{"compound": "(0001)-oriented wurtzite Al0.67Sc0.33N between shorted (111)-oriented platinum electrodes", "system": "8 cation planes thick, ordered alloy with zigzag chains of the rarer cation, fcc Pt strained to fit the film, abrupt single-domain model, with 1 N removed and 1 O added for each outermost cation at its top interface, polarized away from the top interface", "method": "spin-polarized r2SCAN+rVV10 on geometries relaxed without spin", "remark": "not checked against measurements; includes any change in the interface's reconstruction", "energy change from the stoichiometric interface, relative to N2 and O2 at 0 K, uncorrected [eV per N replaced]": -3.21}